Q: What does binary-encounter-Bethe (BEB) theory on G0W0 levels//ωB97X-D3(BJ) give for gaseous Zn(OAc)2 (name: bis(acetato)zinc) (remark: not checked against measurements)?
A: The electron-impact total ionization cross section (TICS) at 100 eV is 17.6 Å², the electron-impact total ionization cross section (TICS) at 200 eV is 15.4 Å², the electron-impact total ionization cross section (TICS) at 500 eV is 9.97 Å² and the electron-impact total ionization cross section (TICS) at 1000 eV is 6.32 Å².

Q: What does optB86b-vdW on r2SCAN geometries give for a Zr-on-Mo substitution in molybdenum disilicide in I4/mmm, tetragonal (remark: not checked against measurements; may not be converged with the cell's size)?
A: The solution energy of Zr relative to bulk Zr and bulk Mo is 0.95 eV.

Task: estimate the r2SCAN+rVV10 result for the reaction Si-Si + H2S → Si-SH + H-Si of one molecule with one Si-Si bond in a-Si:H supercell of composition H12Si108 (hydrogen atomic fraction 10%) (at one 2.41 Å bond picked as typical, with the attacked Si bonded to 4 Si, and the leaving Si to 4 Si at angles of 90°, 107° and 118° to the bond, with the molecule beside it, before it reacts) (remark: a learned potential made the glass).
Answer: q_Bader(attacked Si) -0.01 e, partial charge (Bader) on the leaving Si 0.00 e, net atomic charge of the molecule's S from Bader analysis -0.07 e and Bader charge of the transferred hydrogen 0.01 e

Task: estimate the r2SCAN result for an O atom (bonded to 2 In and 1 Ga; 2.99 Å from the defect) at an O vacancy holding one H (charge -1; as H on metal; the missing O was bonded to 4 In; nearest metals In at 2.1 Å, In at 2.2 Å, In at 2.3 Å, In at 2.4 Å and Ga at 2.7 Å) in amorphous In-Ga oxide (In:Ga = 2:1) (remark: such values missed their lab check; a learned potential made the glass; it may ionize in a larger cell; metals trap two of the electrons, and in HSE06 such forms are almost never as stable as charge +1).
Answer: C_Q(¹⁷O) 4.66 MHz and ηQ 0.85

Task: estimate the PBEsol result for the band of the wag of CH2 bonded to C and Si (mixed with the rock of CH3 bonded to C; one mode per cell) at the reacting site after the step O-H* + Si(nPr)Cl3 → O-Si(nPr)Cl2* + HCl on hydroxylated (-111) surface of monoclinic HfO2 with 2.3 terminal OH/nm² and 2.3 bridging OH/nm² (1.3 nm² cell) (remark: such values missed their lab check in r2SCAN+rVV10; the product may have lower forms).
Answer: harmonic wavenumber 1157 cm^-1

Q: What does r2SCAN give for a vacancy of O next to a vacancy of O in HfZrO4 in Pc (on the O site with 2 Hf + 1 Zr neighbours at a mean 2.11 Å and the O site with 2 Hf + 2 Zr neighbours at a mean 2.19 Å, net spin 0 μB at charge -2 and 1 μB at charge -3) (remark: one charge is never the lowest (negative U); one charge would lose its carrier to a band; the host also self-traps holes; such values missed their lab check)?
A: The spectral width of the emission at T = 0 K (h⁺ capture, initial q = -3) is 0.47 eV.

Task: estimate the HSE06 on r2SCAN geometries result for an In atom (bonded to 4 O; 3.18 Å from the defect) at interstitial H (charge +1; as a hydroxyl; nearest metals In at 2.7 Å, In at 2.7 Å, In at 2.7 Å, In at 3.2 Å and In at 3.8 Å) in amorphous In2O3 (remark: such values missed their lab check, which had only other elements; a learned potential made the glass; the structure isn't a minimum in HSE06).
Answer: QCC C_Q for In-115 -142 MHz

Q: What does HSE06 give for an Ag-on-Zn substitution complexed with a N-on-O substitution in wurtzite zinc oxide in P63mc, hexagonal (charge +3, spin 1/2, about Cs symmetry)?
A: The total spin population on the Ag atoms is -0.11 electrons, the total spin population on the N atoms is 0.81 electrons, the total spin population on the O atoms is 0.27 electrons and the total spin population on the Zn atoms is 0.02 electrons.

Q: What does RPBE//rev-vdW-DF2 give for Al(CH3CH(CH2)CH3)2(a) + ZrCl4(a) → Al(CH3CH(CH2)CH3)2Cl(a) + ZrCl3(a) on Al-terminated D023-ZrAl3 (110) (remark: further bonds break past the saddle)?
A: The reaction barrier referenced to the separately adsorbed reactants is 1.10 eV.

Q: What does RPBE give for Sc at the coincidence interface of Cu(111) with β-Si3N4(0001) (one solute atom per 0.50 nm², matched at 9:1 surface cells, rotated by 0°, Si3N4 strained by -0.3% and -0.3%) (remark: the same calculation in r2SCAN missed its lab check; an idealized interface, with no sites tried inside the Si3N4; the conductor would break within itself first; the fracture surfaces are metastable)?
A: The change in ideal work of separation per segregant atom, Rice-Wang thermodynamic model, segregant on the Cu fracture surface (negative if embrittling) is 1.14 eV.

Q: What does rev-vdW-DF2 give for an ordered monolayer of the aminosilane C11H19NSi (O-H* + R-SiMe2(NMe2) → O-SiMe2R* + HNMe2, R = benzyl) on α-quartz SiO2(0001) with 9.7 geminal silanols per nm² (3.25 molecules per nm², 2 per cell) (remark: not checked against measurements)?
A: The per-molecule reaction energy ΔEr (from the uncoated surface and gaseous reactant, ΔEr < 0 favorable) is -0.41 eV and the area-normalised energy of reaction between the uncoated substrate and the vapour (negative when exothermic) is -1.3 eV/nm².

Task: estimate the r2SCAN with HSE06 band edges result for a Pt-on-Sn substitution in inverse spinel zinc orthostannate in P4122, tetragonal (with the pure elements as reservoirs) (remark: not checked against measurements).
Answer: formation energy ΔEf with the Fermi level at the center of the bandgap 3.43 eV and defect charge state q (EF at midgap) 0.00 e

Q: What does G0W0@ωB97X-D3(BJ)//ωB97X-D3(BJ) give for gaseous ZrCl4(AsH3) (name: (arsine)tetrachlorozirconium) (remark: not checked against measurements)?
A: The ionisation energy of occupied level 7, counted from the highest, degenerate levels grouped is 13.6 eV, the ionisation energy of occupied level 8, counted from the highest, degenerate levels grouped is 14.5 eV, the ionisation energy of occupied level 9, counted from the highest, degenerate levels grouped is 22.0 eV, the ionisation energy of occupied level 10, counted from the highest, degenerate levels grouped is 24.3 eV, the ionisation energy of occupied level 11, counted from the highest, degenerate levels grouped is 24.7 eV and the ionisation energy of occupied level 12, counted from the highest, degenerate levels grouped is 38.6 eV.

Q: What does PBEsol (partly with r2SCAN force constants) + T-matrix give for Ba on Al's site in wurtzite AlN in P63mc (charge -1) (remark: not checked against measurements; the defect's scattering is probably a little low; a charged defect's resonance can depend on the cell's size; from a small supercell, whose images affect the defect strongly)?
A: The lowest resonant phonon-scattering frequency, sharp or broad, from the scattering phase shifts is 2.4 THz.

Task: estimate the PBEsol ΔSCF on r2SCAN+rVV10 geometries result for a surface Pd atom (bonded to 9 Pd, and to C of the adsorbate; 0.1 Å above the adsorbate-free surface's top heavy atom; one of 2 alike) beside intact adsorbed aniline on pristine Pd(111) (coverage 0.95 per nm²) (remark: its lab check passed, but had no case like this).
Answer: Pd 3d5/2 binding energy (referenced to the Fermi level, calibrated to one measured line) 335.40 eV and XPS chemical shift of Pd 3d5/2 from the substrate component 0.31 eV

Q: What does r2SCAN give for a Ga atom (neighbours O at 1.91, 1.91, 1.92 and 1.99 Å; H at 1.64 Å; nearest metal Ga at 2.75 Å; 1.64 Å from the defect) at an O vacancy with one H 2.6 Å away (charge -1; as H on metal; the missing O was bonded to 4 Ga; the metals nearest to the vacant site are Ga at 1.5 Å, Ga at 1.8 Å, Ga at 2.3 Å, Ga at 2.3 Å and Ga at 3.3 Å) in Ga2O3 in the amorphous state (remark: such values missed their lab check; a learned potential made the glass; metals trap two of the electrons)?
A: The quadrupole interaction constant C_Q of the ⁷¹Ga nucleus is 11.3 MHz and the ηQ is 0.50.

Q: What does transition-state theory on HSE06-D3(BJ)//r2SCAN+rVV10 with a ωB97M-V cluster correction give for the etch step Br2(g) → Br (on a further Ge and a further Ge) + Br (on a further H), with the surface's Ge-Ge and Ge-H parted, which frees HBr (the first reaction of Br2 near the Ge-Ge back bond of (*Ge)(*GeH)2GeH) on Ge(110), with one H on each top Ge atom (1.36 nm² cell) (remark: r2SCAN+rVV10 missed its lab check on barriers; another bond may react more easily)?
A: The log10 of the forward rate per vacant site (s⁻¹) from the gas at a reactant partial pressure of 1 Torr and 25 °C is -15.3, the log10 of the forward rate per vacant site (s⁻¹) from the gas at a reactant partial pressure of 1 Torr and 250 °C is -8.0, the log10 of the forward rate per vacant site (s⁻¹) from the gas at a reactant partial pressure of 1 Torr and 600 °C is -4.0 and the common logarithm of the rate coefficient in s⁻¹ for crossing the barrier from the adsorbed state at 25 °C is -6.5.

Q: What does r2SCAN give for an H atom (of a hydroxyl; nearest O at 0.970 and 2.24 Å; its O has Ga at 1.94 Å (which has 5 O), In at 2.32 Å (6 O), In at 2.59 Å (5 O)) at interstitial H (charge -1; as a hydroxyl; nearest metals Ga at 2.3 Å, Ga at 2.6 Å, In at 2.6 Å, In at 2.9 Å and Ga at 3.1 Å) in amorphous ternary oxide containing indium and gallium in a mole ratio of 1 to 1 (remark: such values missed their lab check, which had only other elements; a learned potential made the glass; metals trap two of the electrons, and in HSE06 such forms are almost never as stable as charge +1; includes a lasting rearrangement of the glass)?
A: The ²H quadrupolar coupling constant (C_Q) is 0.290 MHz and the ηQ is 0.03.

Q: What does DD-r2SCAN give for a substitutional Pt atom complexed with F at an interstitial site in diamond cubic silicon in Fd-3m, cubic (net spin 0 μB at charge +1 and 1 μB at charge 0, in a metastable form at charge +1)?
A: The transition level ε(+/0) measured from the VBM is 0.55 eV and the transition level ε(+/0) measured down from the CBM is 0.60 eV.

Q: What does HISS give for an Ag-on-Al substitution in alpha-alumina (net spin 2 μB at charge 0 and 1 μB at charge -1)?
A: The configuration coordinate displacement ΔQ for the 0/-1 transition is 1.83 amu^½ Å and the maximum displacement of any atom between the q = 0 and q = -1 geometries is 0.15 Å.

Task: estimate the rev-vdW-DF2 result for the reaction (CH3)3CNH2* → CH3C(CH2)(CH3)NH2* + H* on Ru(0001) precovered with 1.9 (Cp) per nm² (1.59 nm² cell) (remark: this method missed its lab check on clean surfaces' barriers; the clean surface's cell may differ in width).
Answer: transition-state energy relative to that on the clean surface, both referenced to the gas phase 0.45 eV

Task: estimate the ωB97M-V//ωB97X-D3(BJ) result for the gas-phase dissociation Cu(nacnac)(NCMe)⁻ → Cu(NCMe)⁻ (as loosely held pieces) + nacnac (NCMe: acetonitrile, nacnac: N,N'-dimethyl-2,4-pentanediiminato) (remark: not checked against measurements; the ion may have a lower form; the ion is at best metastable; a dipole-bound anion wouldn't show in this basis).
Answer: D(0 K) 2.63 eV

Q: What does rev-vdW-DF2//r2SCAN+rVV10 give for the removal of one surface atom as H2O(g) on tetragonal SrTiO3(001) with a TiO2 top layer, initially bare, after 5.0 HF per nm² are adsorbed (1.21 nm² cell) (remark: not checked against measurements; a rebuilt layer, which a real surface needn't reach; an upper bound)?
A: The energy of removal at the most favourable site found, using surface ligands where any are needed is 1.23 eV.

Q: What does a collision-limit estimate on ωB97M-V//PBE0-D3(BJ) with Lindemann falloff give for the gas-phase reaction Al(CH3)Cl2 → Al(CH3)Cl + Cl (remark: not checked against measurements)?
A: The lg(k_upper / s⁻¹) at 300 °C, 100 Pa of N2 is -29.2.